When Y2Pt4AlSi3 (P-4m2) is calculated with r²SCAN, the per-atom electron population of the occupied Y(4d) states is 2.1, the barycentre of the filled part of the Y 4d band referenced to the Fermi energy is -2.87 eV, the per-atom electron population of the occupied Pt(5d) states is 9.0, the barycentre of the filled part of the Pt 5d band referenced to the Fermi energy is -4.44 eV, the per-atom electron population of the occupied Al(3p) states is 2.2 and the barycentre of the filled part of the Al 3p band referenced to the Fermi energy is -3.99 eV.